Within PBEsol + Landauer transport, the P impurity in a Σ13 [001](510) symmetric tilt boundary of BCC Mo (interstitial, 1.32 solute atoms per nm²) (remark: the same calculation in r2SCAN missed its lab check on pure metals' clean boundaries; the functionals differ widely on the added resistance; may not be converged) is found to have a specific resistance added to the clean boundary's of 0.040 fΩ m², a specific resistance of 0.600 fΩ m², a mean electron reflection probability of 43.3 % and a Landauer conductance per area of 0.7213 ×10¹⁵ S/m².